With r²SCAN+rVV10, we obtain for GeSeS (P21/c) (at 300 K) a frequency below which heat is carried in 100 nm grains (50%) of 41 cm-1 and a frequency below which heat is carried in 100 nm grains (90%) of 128 cm-1.

With DFT-r2SCAN, we obtain for MgNb4O10 (P1, no. 1) (remark: signs depend on the cell's orientation) a piezoelectric strain coefficient (d31) of 1.1 pC/N, a piezoelectric strain coefficient (d32) of 1.2 pC/N, a piezoelectric strain coefficient (d33) of -3.2 pC/N, a piezoelectric strain coefficient (d34) of 0.8 pC/N, a piezoelectric strain coefficient (d35) of 3.2 pC/N and a piezoelectric strain coefficient (d36) of 3.2 pC/N.

Calculations on electrons as charge carriers in La2YScS6 (P21/c, no. 14) with r²SCAN + spin-orbit coupling yield a Seebeck coefficient at 600 K (doping 1e+18 per cm³) of -708 μV/K, a Seebeck coefficient at 600 K (doping 1e+19 per cm³) of -510 μV/K, a Seebeck coefficient at 600 K (doping 1e+20 per cm³) of -318 μV/K and a Seebeck coefficient at 600 K (doping 1e+21 per cm³) of -154 μV/K.

With r²SCAN+rVV10 and r²SCAN, we obtain for BiIn3S4 (Cc, no. 9) an elastic constant (C11) of 74.6 GPa, an elastic constant (C12) of 28.8 GPa, an elastic constant (C13) of 28.3 GPa, an elastic constant (C22) of 61.9 GPa, an elastic constant (C23) of 24.1 GPa and an elastic constant (C33) of 50.9 GPa.

Calculations on positive charge carriers (holes) in Pd(AsF6)2 (P-1, no. 2) with r²SCAN + spin-orbit coupling (remark: The undoped crystal's own electrons and holes change the coefficient by 10 μV/K or more up to 10¹⁹ per cm³ at 600 K and up to 10²⁰ at 900 K, and the second set's often at heavier doping and lower temperature too. Those values, of which some even have their sign reversed, hang on the gap, and on giving electrons and holes the same relaxation time. r2SCAN usually makes a gap too narrow. HSE06 gives these bands a gap of 2.97 eV; The holes are so heavy that they may hop rather than move in bands, which the calculation assumes) yield a Seebeck coefficient at 900 K (doping 1e+18 per cm³) of -496 μV/K, a Seebeck coefficient at 900 K (doping 1e+19 per cm³) of -375 μV/K, a Seebeck coefficient at 900 K (doping 1e+20 per cm³) of 320 μV/K and a Seebeck coefficient at 900 K (doping 1e+21 per cm³) of 196 μV/K.

Calculations on Sc2S3 (R-3) (at 600 K) with DFT-r2SCAN yield a frequency below which heat is carried in 100 nm grains (50%) of 78 cm-1 and a frequency below which heat is carried in 100 nm grains (90%) of 210 cm-1.

With DFT-r2SCAN, we obtain for defect chalcopyrite mercury thiogallate (at 600 K) a cubic forces at classical thermal displacements percent of harmonic of 27, a four phonon percent of heat carrying phonons scattering of 27 and a tunnelling percent of conductivity of 12.

With HSE06 + spin-orbit coupling, we obtain for electrons as charge carriers in Tl2TeBr6 (P4/mnc, no. 128) a Seebeck coefficient at 600 K (doping 1e+18 per cm³) of -600 μV/K, a Seebeck coefficient at 600 K (doping 1e+19 per cm³) of -404 μV/K, a Seebeck coefficient at 600 K (doping 1e+20 per cm³) of -219 μV/K and a Seebeck coefficient at 600 K (doping 1e+21 per cm³) of -78 μV/K.